Calculations on MoRu$_{2}$Ni$_{2}$ in I4mm, #107 (applied [001]–[110] shear of +4.5%) with r2SCAN meta-GGA yield a D(E) averaged from about 0.2 eV below to about 0.2 eV above E$_{F}$ of 1.150 states/eV per atom, an E(ε) − E(0) of 14.02 meV atom⁻¹ and a stress in shear of 7.813 GPa.
With vdW-DF3-opt2, we obtain for AgGaSe2 in Pmn21 (remark: doubtful: it includes the strain energy of another functional's geometry) a total energy with respect to the I$\bar{4}$2d structure of 73.57 meV atom⁻¹.
Calculations on In$_{3}$GaAl$_{2}$N$_{6}$ in P3m1, #156 ((0001) biaxial strain, ε = -1.2%) with DFT (PBEsol) yield an E(ε) − E(0) of 3.707 meV atom⁻¹ and a mean biaxial stress (tension positive) of -3.854 GPa.
Calculations on NbRhPtAg in I$\bar{4}$m2, #119 with DFT (PBEsol) yield a cell volume per atom of 15.3 Å3/atom.
Calculations on RbAuS in Cmcm, #63 with r2SCAN meta-GGA yield an ε(0) of 8.4.
With r2SCAN meta-GGA, we obtain for CsAsO3 in Pmmn a cell volume per atom of 19.7 Å3/atom.
Calculations on ordered MgZnSn$_{0.5}$Si$_{0.5}$O$_{4}$ in C2/m, #12 with HSE12 yield a theoretical E$_{gap}$ of 4.95 eV.
With HSE06 hybrid DFT, we obtain for YCuS$_{2}$ in P3m1, #156 a density of 4.369 g/cc, an average nearest-neighbor distance of 2.422 Å, a length of lattice vector a of 3.928 Å, a c of 6.159 Å and a S-site bond distance averaged over the first neighbor shell of 2.380 Å.
Calculations on MoMn2O6 in P-31m with HSE06 hybrid DFT (remark: doubtful) yield a theoretical E$_{gap}$ of 0.46 eV.
Calculations on Ti3Sn in Pm-3m (-0.5% uniaxial strain along [111]) with vdW-DF-cx yield a lowest zone-center optical phonon frequency (negative if imaginary) of 164.5 cm-1.
Calculations on Y$_{4}$AsP$_{2}$Te in Cmmm, #65 (in the Sc$_{4}$AsP$_{2}$Te lattice) with r2SCAN+SOC yield a D(E) averaged from about 0.2 eV below to about 0.2 eV above E$_{F}$ of 0.175 states/eV per atom.
Calculations on hexagonal Ni$_{3}$Sn ((0001) biaxial strain, ε$_{∥}$ = +1.6%, ε$_{⊥}$ = 0) with optB88-vdW yield a D(E) averaged from about 0.2 eV below to about 0.2 eV above E$_{F}$ of 0.667 states/eV per atom, an E(ε) − E(0) of 7.115 meV atom⁻¹ and a mean biaxial stress (tension positive) of 5.362 GPa.
Calculations on Ta6C5 in C2/m (+2% biaxial strain in the (001) plane) with BEEF-vdW yield a cell volume per atom of 12.4 Å3/atom.
Calculations on CsScS$_{2}$ in C2/c, #15 with DFT (PBEsol) (remark: without LO-TO splitting) yield a highest Γ-point phonon frequency of 416 cm-1.
With MACE-MPA-0 (machine-learned potential), we obtain for ordered CuIn$_{0.5}$Ga$_{0.5}$Te$_{2}$ in I$\bar{4}$2m, #121 (remark: without LO-TO splitting) a highest Γ-point phonon frequency of 194 cm-1.
Calculations on Cd2Pb2PSb3 in C2 with DFT (PBEsol) yield an E$_{f}$ of 0.13 eV per atom.